DFT results

| Compound | Space group | Case | Method | Surface energy γ [J/m^2] |
|---|---|---|---|---|
| CsCdP | Cmcm | (100) surface | DFT (r2SCAN) | 0.2 |